First-principles data

optB86b-vdW gives a bilayer of GaSe-type Ga2SSe (S-Ga-Ga-Se from the bottom) on SnS2 in AbC AbbA stacking (stacking listed bottom to top, anions in uppercase, layers strained to a common in-plane lattice constant) (remark: not checked against measurements) a valence band maximum relative to the vacuum above of -5.957 eV and a conduction band minimum relative to the vacuum above of -5.090 eV.

detailed balance with unit sticking on optB88-vdW//rev-vdW-DF2 predicts that HF adsorbed on the Al-terminated Ni2Al3(10-11) surface (remark: the same calculation in rev-vdW-DF2 missed its lab check on binding energies) has a log10 of the desorption rate constant in s⁻¹ (200 °C) of 10.6, a log10 of the desorption rate constant in s⁻¹ (300 °C) of 11.3 and a log10 of the desorption rate constant in s⁻¹ (400 °C) of 11.7.

ωB97M-V/C-PCM//B3LYP-D4 gives Ge(OH)3-OSiH3 + F⁻(aq) (Ge–O cleavage, SiGe oxide cluster model) (associative attack at 1 molar etchant, with 6 more water molecules included explicitly) (remark: this method missed its lab check; the change with temperature is unreliable) a log10 of the Eyring rate per bond in s⁻¹ (80 °C, 1 mol/L of etchant) of 4.3.

ωB97M-V/SMD//B3LYP-D4 gives the wet-etch step in which aqueous F⁻ breaks the Si-O bond of the SiO2 cluster model Si(OSiH3)F2-OSiH3 (associative attack at 1 molar etchant, with 2 more water molecules included explicitly) (remark: this method missed its lab check; no saddle was found, so a constrained structure stands in for it) an electronic energy of the first transition state relative to the separated reactants (Si-F forms) of -30.5 kJ/mol.

rev-vdW-DF2 predicts that the reaction Mo(CH3NCH2)(N(CH3)2)3* → Mo(N(CH3)2)3* + CH3NCH2* on Mo/Si-terminated tetragonal MoSi2(110) has a Mo-N distance in the transition state (breaking bond) of 3.06 Å, a magnitude of the transition state's imaginary frequency (rigid slab) of 37 cm-1, a net Bader charge on the adsorbate in the transition state of -1.03 e and a zero-point correction to the forward barrier of -0.06 eV.

harmonic transition-state theory on RPBE//rev-vdW-DF2 predicts that CH3N(CH3)CH2CH* → CH3N(CH3)CHCH* + H* on the Al-terminated NiAl(100) surface has a log10 of the forward rate constant in s⁻¹ (200 °C) of 4.5, a log10 of the forward rate constant in s⁻¹ (300 °C) of 6.1, a log10 of the forward rate constant in s⁻¹ (400 °C) of 7.2 and a log10 of the backward rate constant in s⁻¹ (300 °C, per site at unit coverages) of 2.2.

r2SCAN meta-GGA predicts that a Ga atom (neighbours O at 1.81, 1.83 and 1.96 Å; H at 1.68 Å; nearest metal Ga at 2.85 Å; 1.68 Å from the defect) at an O vacancy holding two H (charge +2; as one H on metal and a hydroxyl; the missing O was bonded to 2 Ga and 1 Zn; nearest metals Ga at 1.8 Å, Ga at 1.9 Å, Zn at 3.2 Å, Ga at 3.4 Å and Ga at 3.5 Å) in amorphous Ga-Zn-O with Ga:Zn = 2:1 (remark: not checked against measurements; a learned potential made the glass; without the cell's charged background, about 0.2 eV higher per unit of positive charge; with the core hole its sign may differ) has an initial-state Ga 1s binding-energy shift (relative to its element's mean in the defect-free film) of 0.69 eV and an initial-state Ga 1s binding-energy shift (relative to the same atom without the defect) of 1.05 eV.

r2SCAN + harmonic transition-state theory gives a threefold-coordinated Si with two O and one Ge neighbours near the SiO2/Ge(001) interface (1.1 Å into the amorphous SiO2 from interface 2, total charge 0, reaction: Si• + NH3 → Si-NH2 + H) (remark: one path at one site in one model; the bonds that change differ from those named; the released atom ends up bonded, not free; the products have a lower arrangement; only H's modes are counted; no tunnelling; not checked against measurements) a kinetic isotope effect on the reverse rate, hydrogen over deuterium (at 125 °C) of 1.9 and a kinetic isotope effect on the reverse rate, hydrogen over deuterium (at 400 °C) of 1.6.

TASK gives an N-vacancy defect near the interface of pseudomorphically strained Al0.25Ga0.75N on GaN(0001) (1.6 Å into the Al0.25Ga0.75N from interface 2, the N face, (000-1), of GaN against Al0.25Ga0.75N) (remark: one site in one model; a metastable level in HSE06; the same calculation in HSE06 missed its lab check) a transition level above valence band of GaN (+3/+2) of 0.01 eV.

optB86b-vdW on r2SCAN geometries gives interstitial rhodium (Rh_i) diffusion in IrO2 (P4_2/mnm) (remark: not checked against measurements) a migration barrier (along [001]) of 0.18 eV, a migration barrier (in all three dimensions) of 1.76 eV and a solution energy at the highest saddle (against bulk Rh) of 5.17 eV.

r2SCAN with half a core hole gives an O atom (of a hydroxyl; neighbours In at 2.18 Å (which has 5 O), In at 2.26 Å (6 O), In at 2.26 Å (6 O); H at 1.032 Å; 1.03 Å from the defect) at interstitial H (charge +1; as a hydroxyl; nearest metals In at 2.4 Å, Zn at 2.5 Å, In at 2.6 Å, In at 2.7 Å and In at 3.0 Å) in amorphous In-Ga-Zn-O (In:Ga:Zn = 5:1:6) (broadening of 1 eV, energy axis shifted so the ZnO peak matches experiment) (remark: such values missed their lab check; a learned potential made the glass) an onset of the O K-edge absorption (where the cross-section reaches 0.25 Mb) of 532.36 eV, a centroid of the O K-edge absorption (over 528 to 548 eV) of 540.16 eV, a peak energy of the O K-edge absorption (1st of 3 peaks) of 533.5 eV, a peak energy of the O K-edge absorption (2nd of 3 peaks) of 535.7 eV and a peak energy of the O K-edge absorption (3rd of 3 peaks) of 542.1 eV.

HSE06 hybrid DFT predicts that O on As's site next to Si on Ga's site in zinc-blende GaAs (F-43m) (charge +1, spin 1/2, about C1 symmetry) (remark: this charge is never the stable one) has a net spin on all the As atoms of 0.28 electrons, a net spin on all the Ga atoms of 0.63 electrons, a net spin on all the O atoms of 0.07 electrons and a net spin on all the Si atoms of 0.01 electrons.

optB88-vdW on rev-vdW-DF2 geometries predicts that an ordered monolayer of the carboxylic acid C5H10O2 (R-COOH → RCOO* + H*, R = butyl, H* on a surface anion) on pristine GaN(10-10) (4.06 molecules per square nanometre, with 2 in the computational cell) (remark: this kind of calculation missed its lab check; such changes were mostly too negative) has a change in work function on coating (the step in the vacuum level, with no band bending) of -0.92 eV.

r2SCAN meta-GGA predicts that Ga on Hf's site next to La on Hf's site in HfZrO4 (Pc) (polar orthorhombic phase, Hf and Zr in alternate (001) planes, charge -2) (remark: such values missed their lab check, which had only other elements) has an initial-state Hf 4f binding-energy shift from the perfect crystal (one atom 4.0 Å from the defect's centre) of -0.46 eV and an initial-state Zr 3d binding-energy shift from the perfect crystal (one atom 4.8 Å from the defect's centre) of -0.52 eV.

DD-PBE0 on HSE06 geometries predicts that a Cu_Si center in β-SiC (3C structure, net charge +1, electron spin 1, approximate point group C3v) has a net spin on all the C atoms of 1.48 electrons, a net spin on all the Cu atoms of 0.41 electrons and a net spin on all the Si atoms of 0.11 electrons.

r2SCAN with HSE06 band edges gives W on Al's site in rhombohedral LaAlO3 (R-3c) (remark: spin-orbit coupling matters here, and is left out; less sure for a partly filled d or f shell; r2SCAN misplaces the host's 4f levels; the host's gap may be too narrow) a transition level above valence band (+3/+2) of 3.01 eV, a transition level below conduction band (+3/+2) of 2.31 eV, a transition level above valence band (+2/+1) of 3.48 eV, a transition level below conduction band (+2/+1) of 1.83 eV, a transition level above valence band (+1/0) of 3.97 eV and a transition level below conduction band (+1/0) of 1.35 eV.

DD-PBE0 on HSE06 geometries predicts that Zr_Hf-La_Hf in HfO2 (Pca2_1) (defect charge 0, electron spin 1/2, point symmetry ~C1) (remark: a lower, rearranged state exists; the electron may be partly the host's own) has a net spin on all the Hf atoms of -0.02 electrons, a net spin on all the La atoms of 0.03 electrons, a net spin on all the O atoms of 0.99 electrons and a net spin on all the Zr atoms of 0.00 electrons.

transition-state theory on rev-vdW-DF2//r2SCAN+rVV10 gives the etch step (*Ge)(*GeH)GeF2 + HF(g) + HF(g) → (*GeH)GeF3 + *GeH + HF(g) (HF breaking the Ge-Ge back bond, with a second HF as the proton's relay; once the site has reacted with 1 HF) on H-terminated Ge(110) (one H per surface Ge atom) (lateral cell size: 1.36 nm²) (remark: r2SCAN+rVV10 missed its lab check on barriers; a higher saddle may lie on the way; the relay never takes the proton) a log10 of the rate constant of crossing the barrier in s⁻¹ (from the adsorbed state, 25 °C) of -12.4, a log10 of the rate constant of crossing the barrier in s⁻¹ (from the adsorbed state, 250 °C) of -1.7 and a log10 of the rate constant of crossing the barrier in s⁻¹ (from the adsorbed state, 600 °C) of 4.0.

B3LYP-D4/C-PCM gives the first saddle point for H3O⁺ acid hydrolysis of the Si-N bond of SiF3-N(SiH3)2, a cluster model of silicon nitride, in water (1 further explicit water, etchant at 1 mol/L, associative path; at this point: Si-O forms) a Si-N distance (bond to the leaving group) of 1.685 Å, a magnitude of the imaginary frequency of 100 cm-1, a Si-O distance (forming bond) of 2.358 Å and an angle between the forming bond and the bond to the leaving group of 83 degrees.

binary-encounter-Bethe (BEB) theory on G0W0 levels//ωB97X-D3(BJ) gives gaseous HfCpMe2 (name: (cyclopentadienyl)dimethylhafnium) (remark: not checked against measurements) an electron-impact ionization rate coefficient (Maxwellian electrons, kT = 2 eV) of 1.8e-15 m³/s, an electron-impact ionization rate coefficient (Maxwellian electrons, kT = 3 eV) of 9.6e-15 m³/s, an electron-impact ionization rate coefficient (Maxwellian electrons, kT = 5 eV) of 4.7e-14 m³/s and an electron-impact ionization rate coefficient (Maxwellian electrons, kT = 10 eV) of 2e-13 m³/s.

r2SCAN with HSE06 band edges + a polaron self-interaction correction gives interstitial As in zinc-blende ZnS (F-43m) (in the growth that favours it most, with chemical potentials relative to the elements of 0 eV for As) (remark: a lower state may be missing; not checked against measurements) a formation energy with Fermi level at valence band top (charge 0) of 4.26 eV and a formation energy with Fermi level in mid gap of 4.26 eV.

RPBE//r2SCAN+rVV10 gives the reaction O-Mn(C5H5)* + NH3 → O-Mn(NH2)* + CpH (co-reactant's ligand exchange; following O-H* + MnCp2 → O-Mn(C5H5)* + CpH; the grafted Mn is bonded to one O and one OH of the surface) on α-cristobalite SiO2(101) with 4.9 Q3 silanols (single Si-OH) per nm² (1.63 nm² simulation cell) (remark: r2SCAN+rVV10 missed its lab check on barriers; the reference surface isn't in its lowest form) an activation barrier (from the adsorbed state) of 1.09 eV, a transition-state energy (relative to the separated reactants) of 0.71 eV, a reverse barrier (from the adsorbed products) of 0.50 eV and an overall barrier (largest rise from any state to a later one, desorption included) of 1.09 eV.

LAK on r2SCAN geometries gives an O atom (bonded to 1 In and 3 Zn; 3.33 Å from the defect) at an O vacancy (charge 0; the missing O was bonded to 1 In, 1 Ga and 2 Zn; nearest metals Zn at 1.6 Å, Zn at 1.6 Å, In at 2.0 Å, Ga at 2.3 Å and Zn at 3.3 Å) in amorphous In-Ga-Zn-O (In:Ga:Zn = 2:1:3) (remark: such values missed their lab check; a learned potential made the glass) a quadrupole coupling C_Q of ¹⁷O of 2.81 MHz.

G0W0@ωB97X-D3(BJ)//ωB97X-D3(BJ) gives gaseous VCl3(NHtBu) (name: (tert-butylamido)trichlorovanadium) (remark: not checked against measurements) a binding energy of occupied level 1 (counted from the highest, with levels of like energy grouped) of 9.2 eV, a binding energy of occupied level 2 (counted from the highest, with levels of like energy grouped) of 10.1 eV, a binding energy of occupied level 3 (counted from the highest, with levels of like energy grouped) of 11.2 eV, a binding energy of occupied level 4 (counted from the highest, with levels of like energy grouped) of 11.6 eV, a binding energy of occupied level 5 (counted from the highest, with levels of like energy grouped) of 12.0 eV and a binding energy of occupied level 6 (counted from the highest, with levels of like energy grouped) of 12.1 eV.